Compound; Case; Method; Remark; log10 of the per-bond transition state theory rate in s⁻¹ at 80 °C in pure H2O; log10 of the per-bond transition state theory rate in s⁻¹ at 160 °C in pure H2O
the aqueous cleavage of the Si-N bond of Si(OH)3-NHSiH3 (a cluster model of silicon nitride) by water; 6 further explicit waters, in pure water, associative path; LC-ωPBE-D3(BJ)/SMD//B3LYP-D4; "this method missed its lab check; the change with temperature is unreliable; ωB97M-V's Si-N barriers are far below those from measured etch rates"; 0.8; 1.1